{"formula": "the gas-phase dissociation Zr(NMe2)2(OH)2⁻ → Zr(NMe2)2(OH) + OH⁻", "xc": "ωB97M-V//ωB97X-D3(BJ)", "remark": "not checked against measurements; the ion is at best metastable", "0 K dissociation energy [eV]": 3.25}
{"formula": "gas-phase reaction GeF(OH)3⁻ → GeF(OH)2⁻ + OH", "xc": "ωB97M-V//ωB97X-D3(BJ)", "remark": "not checked against measurements", "0 K dissociation energy [eV]": 1.83}
{"formula": "loss of F⁺ from gas-phase SiF3I⁺ leaving neutral SiF2I", "xc": "ωB97M-V//ωB97X-D3(BJ)", "remark": "not checked against measurements", "0 K dissociation energy [eV]": 13.90}
{"formula": "gas-phase dissociation GaMe(CF3)⁺ → Ga(CF3)⁺ + CH3", "xc": "ωB97M-V//ωB97X-D3(BJ)", "remark": "not checked against measurements", "0 K dissociation energy [eV]": 2.80}
{"formula": "dissociation of ScOF⁻ into ScF and O⁻ in the gas phase", "xc": "ωB97M-V//ωB97X-D3(BJ)", "remark": "not checked against measurements; spin-contaminated", "0 K dissociation energy [eV]": 6.21}
{"formula": "gas-phase dissociation Cr(acac)2⁺ → Cr(acac) + acac⁺ (rearranged)", "case": "acac: acetylacetonato", "xc": "ωB97M-V//ωB97X-D3(BJ)", "remark": "not checked against measurements", "0 K dissociation energy [eV]": 7.07}
{"formula": "gas-phase dissociation GaMeF2⁻ → GaMeF + F⁻", "xc": "ωB97M-V//ωB97X-D3(BJ)", "remark": "not checked against measurements", "0 K dissociation energy [eV]": 2.94}
{"formula": "gas-phase dissociation TaCl(OMe)⁻ → TaCl + OCH3⁻", "xc": "ωB97M-V//ωB97X-D3(BJ)", "remark": "not checked against measurements; a ground state's spin is unsure", "0 K dissociation energy [eV]": 4.73}
{"formula": "gas-phase dissociation Ta(OEt)4⁺ → Ta(OEt)3 + OEt⁺ (rearranged)", "xc": "ωB97M-V//ωB97X-D3(BJ)", "remark": "not checked against measurements", "0 K dissociation energy [eV]": 5.68}
{"formula": "O loss from YOCl⁺ to give YCl⁺ in the gas phase", "xc": "ωB97M-V//ωB97X-D3(BJ)", "remark": "not checked against measurements", "0 K dissociation energy [eV]": 4.29}
{"formula": "the gas-phase dissociation MoOF2⁺ → MoF2⁺ + O", "xc": "ωB97M-V//ωB97X-D3(BJ)", "remark": "not checked against measurements; unsure, as CCSD(T) disagrees", "0 K dissociation energy [eV]": 5.70}
{"formula": "the gas-phase dissociation Rh(acac)(chd)⁻ → Rh(chd) + acac⁻", "case": "acac: acetylacetonato, chd: 1,3-cyclohexadiene", "xc": "ωB97M-V//ωB97X-D3(BJ)", "remark": "not checked against measurements", "0 K dissociation energy [eV]": 1.87}
{"formula": "breakup of the free negative ion HfHF3⁻ into HfHF2⁻ and F fragments", "xc": "ωB97M-V//ωB97X-D3(BJ)", "remark": "not checked against measurements", "0 K dissociation energy [eV]": 6.48}
{"formula": "the gas-phase dissociation ReCl4⁺ → ReCl3 + Cl⁺", "xc": "ωB97M-V//ωB97X-D3(BJ)", "remark": "not checked against measurements", "0 K dissociation energy [eV]": 7.81}
{"formula": "gas-phase dissociation InMe(AsH3)⁺ → In(AsH3) + CH3⁺", "xc": "ωB97M-V//ωB97X-D3(BJ)", "remark": "not checked against measurements", "0 K dissociation energy [eV]": 5.16}
{"formula": "the gas-phase dissociation HfCl(OH)2⁻ → HfCl(OH)⁻ + OH", "xc": "ωB97M-V//ωB97X-D3(BJ)", "remark": "not checked against measurements", "0 K dissociation energy [eV]": 5.49}